First-principles data

Q: What does r2SCAN+rVV10 give for the reaction O-Hf(C5H5)(NMe2)2* + N2H4 → O-Hf(C5H5)(NMe2)(NHNH2)* + HNMe2 (co-reactant's ligand exchange; following O-H* + HfCp(NMe2)3 → O-Hf(C5H5)(NMe2)2* + HNMe2; the grafted Hf is bonded to one O of the surface) on hydroxylated (101) surface of α-cristobalite SiO₂, 4.9 OH nm⁻², all single silanols (1.63 nm² slab cell)?
A: The d(Hf-N) of the new bond, product is 2.07 Å and the d(H-O) of the new bond, product is 1.00 Å.